Simulation summary

Q: What does r²SCAN0+SOC give for Be4Te3O (P-43m, cubic)?
A: The calculated band gap is 1.38 eV.